First-principles data

Ba₃Nb₄O₁₂ (Im-3m)
functional: r2SCAN meta-GGA
least plasma energy over polarisations: 3.59 eV
ratio of the second-greatest to the greatest of the three principal plasma energies: 1
share of sunlight that a flat surface absorbs: 55 %
transmittance of daylight through a film 10 nm thick: 98 %
plasmonic quality −ε1/ε2 at 633 nm: 0.00
reflectance at 633 nm: 0.00 %

LiCu2Ge (Fm-3m)
functional: r2SCAN meta-GGA
least plasma energy over polarisations: 7.70 eV
ratio of the second-greatest to the greatest of the three principal plasma energies: 1
share of sunlight that a flat surface absorbs: 29 %
transmittance of daylight through a film 10 nm thick: 76 %
plasmonic quality −ε1/ε2 at 633 nm: 3.35
reflectance at 633 nm: 80 %

Zr₂CuSb₃ (P-4m2), wavelength: 830, thickness: 10
functional: r2SCAN+rVV10
least plasma energy over polarisations: 1.84 eV
ratio of the second-greatest to the greatest of the three principal plasma energies: 1
reflectance at 830 nm: 50 %
plasmonic quality −ε1/ε2 at 830 nm: 0.00
lightness L*: 71
redness a*: 2

KBaCu₂Te₄ (I4mm), wavelength: 633, thickness: 10
functional: DFT (PBEsol)
least plasma energy over polarisations: 0.16 eV
ratio of the second-greatest to the greatest of the three principal plasma energies: 1
width of the clear window above the lowest plasmon: 0.00 eV
reflectance at 633 nm: 17 %
plasmonic quality −ε1/ε2 at 633 nm: 0.00
lightness L*: 55

Sc₃SiC (Pm-3m), wavelength: 365, thickness: 10
functional: r2SCAN meta-GGA
least plasma energy over polarisations: 3.15 eV
ratio of the second-greatest to the greatest of the three principal plasma energies: 1
width of the clear window above the lowest plasmon: 0.18 eV
reflectance at 365 nm: 49 %
plasmonic quality −ε1/ε2 at 365 nm: 0.00
lightness L*: 72

ZrFe₃Ge₂ (Pmmn), wavelength: 633, thickness: 10
functional: r2SCAN meta-GGA
least plasma energy over polarisations: 1.68 eV
ratio of the second-greatest to the greatest of the three principal plasma energies: 0.61
reflectance at 633 nm: 53 %
plasmonic quality −ε1/ε2 at 633 nm: 0.00
lightness L*: 77
redness a*: 1

SrLaTe2 (R-3m), wavelength: 1064, thickness: 10
functional: DFT (PBEsol)
least plasma energy over polarisations: 3.28 eV
ratio of the second-greatest to the greatest of the three principal plasma energies: 1
width of the clear window above the lowest plasmon: 0.00 eV
reflectance at 1064 nm: 42 %
plasmonic quality −ε1/ε2 at 1064 nm: 0.71
lightness L*: 51

TaNbC2 (R-3m), wavelength: 555, thickness: 200
functional: DFT (PBEsol)
least plasma energy over polarisations: 6.93 eV
ratio of the second-greatest to the greatest of the three principal plasma energies: 1
reflectance at 555 nm: 45 %
plasmonic quality −ε1/ε2 at 555 nm: 0.19
lightness L*: 73
redness a*: 4